| compound | symmetry | method | remark | E_mix (ref. VGe2 and VSi2, both P6222) [meV per atom] |
|---|---|---|---|---|
| V3Si2Ge4 | C2 | DFT (LDA) | doubtful: it includes the strain energy of another functional's geometry | 24.11 |
| V3Si5Ge | C2 | DFT (LDA) | doubtful: it includes the strain energy of another functional's geometry | 14.55 |